Simulation summary

reduced-density amorphous InGaZnO4 (ρ = 4.75 g cm⁻³), In atom (neighbours O at 2.02, 2.05, 2.09, 2.19 and 2.28 Å; nearest metal Ga at 2.93 Å; 3.17 Å from the defect) at interstitial H (charge +1; as a hydroxyl; nearest metals Zn at 2.4 Å, In at 2.5 Å, Zn at 2.8 Å, Zn at 2.9 Å and Ga at 3.2 Å) | LAK ΔSCF on r2SCAN geometries (remark: not checked against measurements; a learned potential made the glass; includes a lasting rearrangement of the glass; without the cell's charged background, about 0.2 eV higher per unit of positive charge) | In 3d binding energy relative to the average for indium in the defect-free film: 0.03 eV